{"compound": "gas-phase reaction InH2(vinyl) → InH2 + vinyl", "method": "a collision-limit estimate on r2SCAN-D4//PBE0-D3(BJ)", "remark": "not checked against measurements", "log10 of an upper bound on the high-pressure rate constant in s⁻¹ (200 °C)": -12.3, "log10 of an upper bound on the high-pressure rate constant in s⁻¹ (300 °C)": -7.0, "log10 of an upper bound on the high-pressure rate constant in s⁻¹ (400 °C)": -3.3}
{"compound": "the gas-phase reaction TeI2 → TeI + I", "method": "a collision-limit estimate on CCSD(T)//PBE0-D3(BJ)", "remark": "not checked against measurements; spin-orbit coupling is treated only roughly", "log10 of an upper bound on the high-pressure rate constant in s⁻¹ (200 °C)": -0.4, "log10 of an upper bound on the high-pressure rate constant in s⁻¹ (300 °C)": 2.4, "log10 of an upper bound on the high-pressure rate constant in s⁻¹ (400 °C)": 4.3}
{"compound": "gas-phase reaction HfFCl3 → HfCl3 + F", "method": "a collision-limit estimate on PBE0-D3(BJ)", "remark": "not checked against measurements", "log10 of an upper bound on the high-pressure rate constant in s⁻¹ (200 °C)": -54.2, "log10 of an upper bound on the high-pressure rate constant in s⁻¹ (300 °C)": -41.8, "log10 of an upper bound on the high-pressure rate constant in s⁻¹ (400 °C)": -33.1}
{"compound": "the gas-phase reaction InBr3(NCMe) → InBr3 + MeCN", "system": "NCMe: acetonitrile", "method": "a collision-limit estimate on PBE0-D3(BJ)", "remark": "not checked against measurements", "log10 of an upper bound on the high-pressure rate constant in s⁻¹ (200 °C)": 8.5, "log10 of an upper bound on the high-pressure rate constant in s⁻¹ (300 °C)": 10.0, "log10 of an upper bound on the high-pressure rate constant in s⁻¹ (400 °C)": 11.0}
{"compound": "gas-phase reaction V(OH)4 → V(OH)3 + OH", "method": "a collision-limit estimate on PBE0-D3(BJ)", "remark": "not checked against measurements", "log10 of an upper bound on the high-pressure rate constant in s⁻¹ (200 °C)": -21.9, "log10 of an upper bound on the high-pressure rate constant in s⁻¹ (300 °C)": -14.7, "log10 of an upper bound on the high-pressure rate constant in s⁻¹ (400 °C)": -9.7}
{"compound": "gas-phase reaction Zr(NMe2)3(hfac) → Zr(NMe2)3 + hfac", "system": "hfac: hexafluoroacetylacetonato", "method": "a collision-limit estimate on ωB97M-V//PBE0-D3(BJ)", "remark": "not checked against measurements", "log10 of an upper bound on the high-pressure rate constant in s⁻¹ (200 °C)": -38.2, "log10 of an upper bound on the high-pressure rate constant in s⁻¹ (300 °C)": -27.8, "log10 of an upper bound on the high-pressure rate constant in s⁻¹ (400 °C)": -20.5}
{"compound": "gas-phase reaction Bi(iPr)3 → Bi(iPr)2 + iPr", "method": "a collision-limit estimate on PBE0-D3(BJ)", "remark": "not checked against measurements", "log10 of an upper bound on the high-pressure rate constant in s⁻¹ (200 °C)": 0.8, "log10 of an upper bound on the high-pressure rate constant in s⁻¹ (300 °C)": 4.1, "log10 of an upper bound on the high-pressure rate constant in s⁻¹ (400 °C)": 6.5}
{"compound": "gas-phase reaction Ge(NEt2)2 → Ge(NEt2) + NEt2", "method": "a collision-limit estimate on PBE0-D3(BJ)", "remark": "not checked against measurements", "log10 of an upper bound on the high-pressure rate constant in s⁻¹ (200 °C)": -8.8, "log10 of an upper bound on the high-pressure rate constant in s⁻¹ (300 °C)": -3.7, "log10 of an upper bound on the high-pressure rate constant in s⁻¹ (400 °C)": -0.2}
{"compound": "the gas-phase reaction MnCl(CO)5 → MnCl(CO)4 + CO", "method": "a collision-limit estimate on CCSD(T)//PBE0-D3(BJ)", "remark": "not checked against measurements", "log10 of an upper bound on the high-pressure rate constant in s⁻¹ (200 °C)": 6.0, "log10 of an upper bound on the high-pressure rate constant in s⁻¹ (300 °C)": 8.2, "log10 of an upper bound on the high-pressure rate constant in s⁻¹ (400 °C)": 9.7}
{"compound": "gas-phase reaction Ta(NtBu)(OH)3 → Ta(NtBu)(OH)2 + OH", "method": "a collision-limit estimate on ωB97M-V//PBE0-D3(BJ)", "remark": "not checked against measurements", "log10 of an upper bound on the high-pressure rate constant in s⁻¹ (200 °C)": -37.5, "log10 of an upper bound on the high-pressure rate constant in s⁻¹ (300 °C)": -27.5, "log10 of an upper bound on the high-pressure rate constant in s⁻¹ (400 °C)": -20.6}
{"compound": "the gas-phase reaction AlMe2I → AlMe2 + I", "method": "a collision-limit estimate on ωB97M-V//PBE0-D3(BJ)", "remark": "not checked against measurements", "log10 of an upper bound on the high-pressure rate constant in s⁻¹ (200 °C)": -23.6, "log10 of an upper bound on the high-pressure rate constant in s⁻¹ (300 °C)": -16.7, "log10 of an upper bound on the high-pressure rate constant in s⁻¹ (400 °C)": -11.8}
{"compound": "the gas-phase reaction SiH3(Me-amd) → SiH2(Me-amd) + H", "system": "Me-amd: N,N'-dimethylacetamidinato", "method": "a collision-limit estimate on CCSD(T)//PBE0-D3(BJ)", "remark": "not checked against measurements", "log10 of an upper bound on the high-pressure rate constant in s⁻¹ (200 °C)": -25.3, "log10 of an upper bound on the high-pressure rate constant in s⁻¹ (300 °C)": -17.9, "log10 of an upper bound on the high-pressure rate constant in s⁻¹ (400 °C)": -12.7}
{"compound": "gas-phase reaction AuMe3(PMe3) → AuMe3 + PMe3", "method": "a collision-limit estimate on CCSD(T)//PBE0-D3(BJ)", "remark": "not checked against measurements", "log10 of an upper bound on the high-pressure rate constant in s⁻¹ (200 °C)": 0.0, "log10 of an upper bound on the high-pressure rate constant in s⁻¹ (300 °C)": 3.3, "log10 of an upper bound on the high-pressure rate constant in s⁻¹ (400 °C)": 5.5}
{"compound": "the gas-phase reaction Sc(dmap)3 → Sc(dmap)2 + dmap", "system": "dmap: 1-dimethylamino-2-propoxo", "method": "a collision-limit estimate on ωB97M(2)//PBE0-D3(BJ)", "remark": "not checked against measurements; the functionals disagree widely", "log10 of an upper bound on the high-pressure rate constant in s⁻¹ (200 °C)": -35.8, "log10 of an upper bound on the high-pressure rate constant in s⁻¹ (300 °C)": -25.7, "log10 of an upper bound on the high-pressure rate constant in s⁻¹ (400 °C)": -18.6}
{"compound": "gas-phase reaction GaHF2 → GaHF + F", "method": "a collision-limit estimate on ωB97M-V//PBE0-D3(BJ)", "remark": "not checked against measurements", "log10 of an upper bound on the high-pressure rate constant in s⁻¹ (200 °C)": -40.9, "log10 of an upper bound on the high-pressure rate constant in s⁻¹ (300 °C)": -30.8, "log10 of an upper bound on the high-pressure rate constant in s⁻¹ (400 °C)": -23.7}
{"compound": "the gas-phase reaction PbBr3 → PbBr2 + Br", "method": "a collision-limit estimate on ωB97M(2)//PBE0-D3(BJ)", "remark": "not checked against measurements", "log10 of an upper bound on the high-pressure rate constant in s⁻¹ (200 °C)": 8.1, "log10 of an upper bound on the high-pressure rate constant in s⁻¹ (300 °C)": 9.5, "log10 of an upper bound on the high-pressure rate constant in s⁻¹ (400 °C)": 10.5}
{"compound": "gas-phase reaction [ZnCl(NEtMe)]2 → 2 ZnCl(NEtMe)", "method": "a collision-limit estimate on r2SCAN-D4//PBE0-D3(BJ)", "remark": "not checked against measurements", "log10 of an upper bound on the high-pressure rate constant in s⁻¹ (200 °C)": 1.1, "log10 of an upper bound on the high-pressure rate constant in s⁻¹ (300 °C)": 4.5, "log10 of an upper bound on the high-pressure rate constant in s⁻¹ (400 °C)": 6.9}
{"compound": "the gas-phase reaction As(vinyl)Cl2 → AsCl2 + vinyl", "method": "a collision-limit estimate on ωB97M-V//PBE0-D3(BJ)", "remark": "not checked against measurements", "log10 of an upper bound on the high-pressure rate constant in s⁻¹ (200 °C)": -13.0, "log10 of an upper bound on the high-pressure rate constant in s⁻¹ (300 °C)": -7.4, "log10 of an upper bound on the high-pressure rate constant in s⁻¹ (400 °C)": -3.5}
{"compound": "gas-phase reaction IrCp(CO)(PH3) → IrCp(CO) + PH3", "method": "a collision-limit estimate on PBE0-D3(BJ)", "remark": "not checked against measurements; a ground state's spin is unsure", "log10 of an upper bound on the high-pressure rate constant in s⁻¹ (200 °C)": -8.7, "log10 of an upper bound on the high-pressure rate constant in s⁻¹ (300 °C)": -4.0, "log10 of an upper bound on the high-pressure rate constant in s⁻¹ (400 °C)": -0.7}
{"compound": "gas-phase reaction WO(OtBu)4 → WO(OtBu)3 + OtBu", "method": "a collision-limit estimate on PBE0-D3(BJ)", "remark": "not checked against measurements", "log10 of an upper bound on the high-pressure rate constant in s⁻¹ (200 °C)": -15.3, "log10 of an upper bound on the high-pressure rate constant in s⁻¹ (300 °C)": -8.8, "log10 of an upper bound on the high-pressure rate constant in s⁻¹ (400 °C)": -4.3}
{"compound": "gas-phase reaction [Li(OEt)]2 → 2 Li(OEt)", "method": "a collision-limit estimate on ωB97M-V//PBE0-D3(BJ)", "remark": "not checked against measurements", "log10 of an upper bound on the high-pressure rate constant in s⁻¹ (200 °C)": -7.5, "log10 of an upper bound on the high-pressure rate constant in s⁻¹ (300 °C)": -2.8, "log10 of an upper bound on the high-pressure rate constant in s⁻¹ (400 °C)": 0.4}
{"compound": "gas-phase reaction Sr(OMe)2 → Sr(OMe) + OMe", "method": "a collision-limit estimate on ωB97M-V//PBE0-D3(BJ)", "remark": "not checked against measurements", "log10 of an upper bound on the high-pressure rate constant in s⁻¹ (200 °C)": -25.2, "log10 of an upper bound on the high-pressure rate constant in s⁻¹ (300 °C)": -17.9, "log10 of an upper bound on the high-pressure rate constant in s⁻¹ (400 °C)": -12.7}
{"compound": "gas-phase reaction Ge(OH)3 → Ge(OH)2 + OH", "method": "a collision-limit estimate on r2SCAN-D4//PBE0-D3(BJ)", "remark": "not checked against measurements", "log10 of an upper bound on the high-pressure rate constant in s⁻¹ (200 °C)": -6.8, "log10 of an upper bound on the high-pressure rate constant in s⁻¹ (300 °C)": -2.7, "log10 of an upper bound on the high-pressure rate constant in s⁻¹ (400 °C)": 0.2}
{"compound": "gas-phase reaction InCl3 → InCl2 + Cl", "method": "a collision-limit estimate on ωB97M(2)//PBE0-D3(BJ)", "remark": "not checked against measurements", "log10 of an upper bound on the high-pressure rate constant in s⁻¹ (200 °C)": -22.5, "log10 of an upper bound on the high-pressure rate constant in s⁻¹ (300 °C)": -15.5, "log10 of an upper bound on the high-pressure rate constant in s⁻¹ (400 °C)": -10.7}
{"compound": "the gas-phase reaction CuCp(NCMe) → CuCp + MeCN", "system": "NCMe: acetonitrile", "method": "a collision-limit estimate on ωB97M(2)//PBE0-D3(BJ)", "remark": "not checked against measurements", "log10 of an upper bound on the high-pressure rate constant in s⁻¹ (200 °C)": -1.0, "log10 of an upper bound on the high-pressure rate constant in s⁻¹ (300 °C)": 2.3, "log10 of an upper bound on the high-pressure rate constant in s⁻¹ (400 °C)": 4.6}
{"compound": "gas-phase reaction [GeMe2]2 → 2 GeMe2", "method": "a collision-limit estimate on ωB97M-V//PBE0-D3(BJ)", "remark": "not checked against measurements; unsure, as CCSD(T) disagrees; a structure keeps a stray imaginary mode", "log10 of an upper bound on the high-pressure rate constant in s⁻¹ (200 °C)": 4.4, "log10 of an upper bound on the high-pressure rate constant in s⁻¹ (300 °C)": 6.8, "log10 of an upper bound on the high-pressure rate constant in s⁻¹ (400 °C)": 8.5}
{"compound": "the gas-phase reaction ZrCp2Me2 → ZrCpMe2 + Cp", "method": "a collision-limit estimate on CCSD(T)//PBE0-D3(BJ)", "remark": "not checked against measurements", "log10 of an upper bound on the high-pressure rate constant in s⁻¹ (200 °C)": -26.5, "log10 of an upper bound on the high-pressure rate constant in s⁻¹ (300 °C)": -18.1, "log10 of an upper bound on the high-pressure rate constant in s⁻¹ (400 °C)": -12.2}
{"compound": "gas-phase reaction Si(GeH3)Cl3 → SiCl3 + GeH3", "method": "a collision-limit estimate on ωB97M(2)//PBE0-D3(BJ)", "remark": "not checked against measurements", "log10 of an upper bound on the high-pressure rate constant in s⁻¹ (200 °C)": -16.1, "log10 of an upper bound on the high-pressure rate constant in s⁻¹ (300 °C)": -10.1, "log10 of an upper bound on the high-pressure rate constant in s⁻¹ (400 °C)": -5.8}
{"compound": "the gas-phase reaction [In(OEt)3]2 → 2 In(OEt)3", "method": "a collision-limit estimate on ωB97M(2)//PBE0-D3(BJ)", "remark": "not checked against measurements", "log10 of an upper bound on the high-pressure rate constant in s⁻¹ (200 °C)": -4.7, "log10 of an upper bound on the high-pressure rate constant in s⁻¹ (300 °C)": -0.2, "log10 of an upper bound on the high-pressure rate constant in s⁻¹ (400 °C)": 2.9}
{"compound": "gas-phase reaction TiCp2Br2 → TiCp2Br + Br", "method": "a collision-limit estimate on PBE0-D3(BJ)", "remark": "not checked against measurements", "log10 of an upper bound on the high-pressure rate constant in s⁻¹ (200 °C)": -8.7, "log10 of an upper bound on the high-pressure rate constant in s⁻¹ (300 °C)": -4.2, "log10 of an upper bound on the high-pressure rate constant in s⁻¹ (400 °C)": -1.0}
{"compound": "gas-phase reaction GeCl3(OSiH3) → GeCl2(OSiH3) + Cl", "method": "a collision-limit estimate on ωB97M(2)//PBE0-D3(BJ)", "remark": "not checked against measurements", "log10 of an upper bound on the high-pressure rate constant in s⁻¹ (200 °C)": -25.4, "log10 of an upper bound on the high-pressure rate constant in s⁻¹ (300 °C)": -18.1, "log10 of an upper bound on the high-pressure rate constant in s⁻¹ (400 °C)": -12.9}
{"compound": "gas-phase reaction Cu(acac)(OH2) → Cu(acac) + H2O", "system": "acac: acetylacetonato", "method": "a collision-limit estimate on CCSD(T)//PBE0-D3(BJ)", "remark": "not checked against measurements", "log10 of an upper bound on the high-pressure rate constant in s⁻¹ (200 °C)": 8.9, "log10 of an upper bound on the high-pressure rate constant in s⁻¹ (300 °C)": 10.2, "log10 of an upper bound on the high-pressure rate constant in s⁻¹ (400 °C)": 11.1}